| Crystal | Space group | Theory | Result |
|---|---|---|---|
| C11H14BrNO3 | P21, No. 4 | r2SCAN+rVV10 | N 2p orbital occupancy per atom 3.5; N 2p-band center vs. VBM (occupied states) -2.78 eV; Br 4p orbital occupancy per atom 5.0; Br 4p-band center vs. VBM (occupied states) -1.80 eV |
| ordered Sr0.5Ca0.5Al | Amm2, No. 38 | DFT (r2SCAN) | Al 3p orbital occupancy per atom 2.9; Al 3p-band center vs. EF (occupied states) -1.44 eV |
| Cu2Bi2CeO4S2 | I4/mmm, No. 139 | DFT (r2SCAN) | S 3p orbital occupancy per atom 5.0; S 3p-band center vs. EF (occupied states) -3.60 eV |
| Ga3Zn2Mg2 | C2/m, No. 12 | DFT (r2SCAN) | Zn 3d orbital occupancy per atom 10; Zn 3d-band center vs. EF (occupied states) -7.85 eV; Ga 4s orbital occupancy per atom 1.4; Ga 4s-band center vs. EF (occupied states) -5.89 eV; Ga 4p orbital occupancy per atom 2.6; Ga 4p-band center vs. EF (occupied states) -3.68 eV |
| RhHfAs | Pnma, No. 62 | DFT (r2SCAN) | As 4p orbital occupancy per atom 3.6; As 4p-band center vs. EF (occupied states) -5.02 eV |
| SnSe2O6 | Pa-3, No. 205 | DFT (r2SCAN) | O 2p orbital occupancy per atom 4.9; O 2p-band center vs. VBM (occupied states) -2.34 eV |
| Cr4MoNb | F-43m, No. 216 | DFT (r2SCAN) | Nb 4d orbital occupancy per atom 4.2; Nb 4d-band center vs. EF (occupied states) -2.48 eV; Mo 4d orbital occupancy per atom 5.2; Mo 4d-band center vs. EF (occupied states) -2.54 eV; Cr 3d orbital occupancy per atom 5.1; Cr 3d-band center vs. EF (occupied states) -2.19 eV |
| Au5CuPd | Cmmm, No. 65 | DFT (r2SCAN) | Pd 4d orbital occupancy per atom 9.4; Pd 4d-band center vs. EF (occupied states) -2.31 eV; Cu 3d orbital occupancy per atom 9.9; Cu 3d-band center vs. EF (occupied states) -2.02 eV; Au 5d orbital occupancy per atom 9.7; Au 5d-band center vs. EF (occupied states) -4.29 eV |